[HSE06] wurtzite gallium mononitride, nickel at an interstitial site, charge +2, spin 1, about C3v symmetry, nucleus: Ga with 4 N at 1.84 to 2.06 Å and 1 Ni at 2.29 Å, 2.29 Å from the atom with the most spin, mean of 3 alike: ⁶⁹Ga nuclear quadrupole coupling eQV_zz/h = -52.2 MHz, ηQ = 0.22, net spin within the atom's Voronoi cell = -0.005 electrons, PAW-sphere s spin population of the atom = -0.002 electrons, site-projected net spin of p character (PAW sphere) = -0.002 electrons